Calculated properties

An O atom (bonded to C; one of 2 alike) of intact adsorbed Co(CO)3(NO) on amorphous HfO2 with 6.7 OH per nm² (coverage 0.84 per nm²) was studied in r2SCAN on r2SCAN+rVV10 geometries (remark: one small patch, and a learned potential made the glass; less sure, as electrons probably drifted into a level that the hole pulls down), where its QTAIM charge of O in the presence of the core hole, including the hole's charge equals -0.67 e and its Bader electron gain ΔN of the adsorbate in response to core ionization (overestimates the transferred charge) equals 0.24.
Within r2SCAN+rVV10, the etch step CH2F2(g) → CH2F (on 1 As) + F (on 1 Ga) (CH2F2 breaking its C-F bond) on clean GaAs(110) surface (periodic slab with a lateral area of 1.35 nm²) (remark: charges from the smooth valence density) is found to have a summed Bader partial charge of the atoms supplied by the gas (transition state) of -0.23 e and a net charge of the gas-derived atoms from Bader analysis of the adsorbed product state of -0.91 e.
the reaction Ti(N(CH3)2)2Cl2* → Ti(N(CH3)2)2Cl* + Cl* on Al-terminated γ-TiAl(110) precovered with 7.3 CH3 per nm² (simulation cell of 1.37 nm² in the surface plane) was studied in RPBE//rev-vdW-DF2 (remark: the barrier may be far too high, as the path may not begin at the reactant's lowest pose; the surface itself rearranges; counts from the reactant's rearranged layer; any barrier to entering the layer is left out), where its transition-state energy relative to the gas-phase reactant equals 1.91 eV.
The Al_Sn–N_O complex in rutile tin dioxide in #136 (charge +4, C1 symmetry, local vibrational mode: the highest of 6 found about its light atoms) was studied in r²SCAN (remark: its lab check passed, but had no case like this; the defect has a further local mode, which wasn't calculated), where its harmonic ¹⁴N → ¹⁵N isotope shift for the defect N atom equals -21.8 1/cm and its Δω_harm (¹⁶O → ¹⁸O at an O site 1.26 Å from the defect N) equals -23.0 1/cm.
Within r2SCAN molecular dynamics, the recoil ejection of S from the surface of copper (111) (clean starting surface, added sulfur coverage 4.6 nm⁻²) (one trajectory with 4.938 eV imparted along the outward normal to the topmost atom, S, held to the surface by 3 S-Cu bonds, 0.66 nm² surface cell at 0 K) is found to have an elevation of S relative to its starting height at an elapsed time of 9.9 fs of 0.52 Å, an elevation of S relative to its starting height at an elapsed time of 22.65 fs of 1.04 Å, an elevation of S relative to its starting height at an elapsed time of 41.25 fs of 1.56 Å, an elevation of S relative to its starting height at an elapsed time of 66.42 fs of 2.03 Å and an elevation of S relative to its starting height at an elapsed time of 108.89 fs of 2.53 Å.
the elementary step Ru(acac)3* → Ru(CH₃C(O)CHC(CH₂)O)(acac)2* + H* on Ru(0001) with 3.1 C₂H₅ nm⁻² preadsorbed (1.59 nm² cell, acac: acetylacetonate) was studied in rev-vdW-DF2, where its r(C···H) of the scissile bond in the transition structure equals 1.45 Å, its abs(ν_imag) at the TS, rigid slab equals 925 1/cm, its net Bader charge of the adsorbate at the transition state equals -1.24 e and its ΔE_ZPE‡ for the forward reaction equals -0.13 eV.
Within rev-vdW-DF2, the C54-TiSi₂(111) surface step SiHCl₃(a) → SiCl₃(a) + H(a) (Si-terminated, 4.4 CH₃CH(CH₃)O/nm² preadsorbed) (simulation cell of 1.36 nm² in the surface plane) (remark: this method missed its lab check on clean surfaces' barriers; the layer has a lower arrangement that the search missed; the barrier may be too high, as the path starts above the reactants' lowest state; the surface itself rearranges; counts from the reactant's rearranged layer; the top may be too high, as its layer is in a higher form than the reactant's; the search may have missed a lower arrangement of the layer; the barrier may be too low, as DFT didn't follow the whole path) is found to have a transition-state energy relative to the gas-phase reactant of 1.38 eV.
The ligand transfer F* + TiCl4 → Cl* + TiFCl3, which hands Cl to a top Sc atom (originally bonded to 5 F) on ScF3(100) at its fivefold site (1.62 nm² cell) was studied in RPBE//r2SCAN+rVV10 (remark: r2SCAN+rVV10 missed its lab check on barriers; a higher saddle may lie on the way; a lower path may exist), where its energy barrier from the adsorbed state equals 0.35 eV, its apparent activation barrier relative to the separated reactants equals 0.40 eV and its reverse barrier from the adsorbed products equals 0.11 eV.
Within HSE, a vanadium-for-In substitution in cubic indium oxide (charge 0, spin 1, on the In site with 6 O at a mean 2.19 Å, about C2 symmetry, nucleus: V with 6 O at 2.02 to 2.15 Å, part of the defect and with the most spin) (remark: not checked against measurements) is found to have a CQ(⁵¹V) of 6.54 MHz and an asymmetry parameter of the electric-field-gradient (EFG) tensor of 0.64.
gaseous PtHMe(cod) (name: (1,5-cyclooctadiene)hydrido(methyl)platinum) was studied in binary-encounter-Bethe (BEB) theory on G0W0 levels//ωB97X-D3(BJ) (remark: not checked against measurements), where its Maxwell-averaged electron ionisation rate coefficient ⟨σv⟩ at Te = 2 eV equals 1.4e-15 m³/s, its Maxwell-averaged electron ionisation rate coefficient ⟨σv⟩ at Te = 3 eV equals 9.5e-15 m³/s, its Maxwell-averaged electron ionisation rate coefficient ⟨σv⟩ at Te = 5 eV equals 5.4e-14 m³/s and its Maxwell-averaged electron ionisation rate coefficient ⟨σv⟩ at Te = 10 eV equals 2.5e-13 m³/s.
gaseous CCl2Br (name: bromodichloromethyl radical) was studied in binary-encounter-Bethe (BEB) theory on G0W0 levels//ωB97X-D3(BJ) (remark: this method missed its lab check), where its maximum total ionisation cross section by electron impact equals 12.7 Å².
Within r²SCAN, Fe at the coincidence interface of Cu(111) with Ru(0001) (one solute atom per 0.72 nm², matched at 13:12 surface cells, rotated by 16.1°, Ru strained by -2.7% and -2.7%) (remark: not checked against measurements; an idealized interface, with no sites tried inside the Ru; the conductor would break within itself first) is found to have a ΔE_seg^s, bulk Cu substitutional site → Cu fracture surface (negative if segregation is favored) of -0.06 eV.
AlH(N(CH₃)₃)* → AlH* + N(CH₃)₃* on Al/Ru-terminated RuAl(110) was studied in harmonic transition-state theory on rev-vdW-DF2 (remark: this method missed its lab check on barriers), where its log10(kf/s⁻¹) at 200 °C equals 3.0, its log10(kf/s⁻¹) at 300 °C equals 4.9, its log10(kf/s⁻¹) at 400 °C equals 6.2 and its 300 °C reverse rate constant per site at unit coverages, log10(k/s⁻¹) equals 8.5.
Within PBEsol on HSE06 geometries, S on O's site next to interstitial O in α-quartz SiO2 in P3221 (charge -1, spin 1/2, about C1 symmetry, nucleus: O with 2 Si at 1.59 to 1.77 Å, part of the defect, 2.4 Å from the atom with the most spin) (remark: this charge is never the stable one; the sign means little, as η is near 1) is found to have an eQV_zz/h at the ¹⁷O nucleus of 4.16 MHz.
The band of the rock of SiH2 bonded to C and Si (mixed with the motion of the slab's own bonds; Si-Si stretch of SiH2 bonded to C and Si; one mode per cell) at the reacting site after the step SiH3CH3(g) → SiH2CH3* + H* (at the two atoms of one dimer (bare Si and bare Si)) on clean Si₀.₅Ge₀.₅(001)-2×1 slab (lateral cell size 2.5 nm²) was studied in rev-vdW-DF2 (remark: not checked against measurements; the product may have lower forms), where its infrared band strength per cell for out-of-plane polarisation equals 0.2 km/mol.
The Pb_Zn defect in zinc oxide (uncharged defects at 1E20/cm3, mean over crystal directions) was studied in HSE06 (partly with r2SCAN force constants) + T-matrix and Boltzmann transport (remark: the same calculation in r2SCAN missed its lab check), where its κ_lat at room temperature with boundary scattering (L = 20 nm) equals 9.08 W/(m K), its κ_lat at room temperature with boundary scattering (L = 100 nm) equals 15.4 W/(m K) and its κ_lat at room temperature with boundary scattering (L = 1000 nm) equals 20.9 W/(m K).
Within r2SCAN+rVV10, the band of the Si-B stretch of BH bonded to B and Si (mixed with the motion of the slab's own bonds; one mode per cell) at the reacting site after the step Si-H* + B2H6 → Si-B2H5* + H2 on H-passivated Si(100)-2×1 surface made up of H–Si–Si–H dimers (lateral cell size 1.2 nm²) (remark: the product may have lower forms) is found to have a vibrational frequency in the harmonic approximation of 608 1/cm and a harmonic frequency with H replaced by D of 551 1/cm.
Rh on Mg's site in MgZnSe2 in P-4m2 (an ordered alloy) was studied in DD-RSH-CAM (remark: less sure for a partly filled d or f shell), where its E(0/+1) - E_VBM equals 0.56 eV, its E_CBM - E(0/+1) equals 3.19 eV, its E(−1/0) - E_VBM equals 2.73 eV and its E_CBM - E(−1/0) equals 1.02 eV.
Within r²SCAN, an O vacancy with added 2 H near the interface of SiO2 on Si(001) (model 2) (1.4 Å into the amorphous SiO2 from interface 1) (remark: one site in one model; not checked against measurements) is found to have a defect passivation energy with chemical potentials set by H₂ molecules (Fermi energy at Si midgap, negative if exothermic) of -0.53 eV.
Within PBEsol on HSE06 geometries, the Agᵢ defect in β-silicon nitride (charge 0, spin 1/2, about C3h symmetry, nucleus: Si with 4 N at 1.72 to 1.77 Å, 2.71 Å from the atom with the most spin, mean of 3 alike) is found to have a N↑ − N↓ in the atom's Voronoi cell of 0.016 electrons.
the gas-phase dissociation Ru(CO)(tBu-dad)⁺ (rearranged) → Ru(tBu-dad)⁺ + CO (tBu-dad: 1,4-di-tert-butyl-1,4-diazabutadiene) was studied in ωB97M-V//ωB97X-D3(BJ) (remark: not checked against measurements; far from the other functionals), where its dissociation energy at 0 K equals 1.51 eV.
Within HSE06 ΔSCF on r2SCAN geometries, an In atom (with a share of the trapped electrons; neighbours O at 2.16, 2.22 and 2.25 Å; H at 2.29 Å; nearest metal Zn at 2.95 Å; 1.82 Å from the defect) at an O vacancy holding one H (charge -1; as H on metal; the missing O was bonded to 3 In and 1 Zn; nearest metals In at 1.8 Å, In at 2.2 Å, Zn at 2.2 Å, In at 2.3 Å and Zn at 3.7 Å) in amorphous indium gallium zinc oxide with an atomic ratio of In:Ga:Zn = 2:1:2 (remark: not checked against measurements; a learned potential made the glass; it may ionize in a larger cell; metals trap two of the electrons, and in HSE06 such forms are almost never as stable as charge +1; without the cell's charged background, about 0.2 eV higher per unit of positive charge) is found to have an In 3d core-level shift (CLS) from the mean In binding energy in the pristine film of -0.69 eV.
An O atom (bonded to 4 In; 3.21 Å from the defect) at interstitial H (charge -1; as a hydroxyl; nearest metals In at 2.4 Å, In at 2.5 Å, In at 2.5 Å, In at 2.9 Å and Ga at 3.2 Å) in amorphous In-Ga mixed oxide with a molar In-to-Ga ratio of 2:1 was studied in r²SCAN (remark: not checked against measurements; a learned potential made the glass; it may ionize in a larger cell; metals trap two of the electrons, and in HSE06 such forms are almost never as stable as charge +1; includes a lasting rearrangement of the glass; without the cell's charged background, about 0.2 eV higher per unit of positive charge; with the core hole its sign may differ), where its initial-state ΔBE(O 1s) vs. the O mean in the defect-free film equals -0.03 eV and its O 1s binding energy shift without final-state effects, relative to the same atom in the absence of the defect equals -0.08 eV.
The Mg_Sc–N_O complex in cubic scandium oxide (lowest-energy structure taken separately for each charge) was studied in HSE (remark: the supercell may bias an open shell's anisotropy; not checked against measurements), where its P_min (q = +3, EF at VBM), lowest principal value of the elastic dipole tensor Pij (P > 0 for expansion) equals 6.0 eV, its intermediate principal component of the defect elastic dipole in charge state +3, Fermi energy at the valence-band maximum, positive for a defect that expands the host equals 9.2 eV and its largest principal value of the elastic dipole tensor in charge state +3 with the Fermi level at the VBM (positive for lattice expansion) equals 12.6 eV.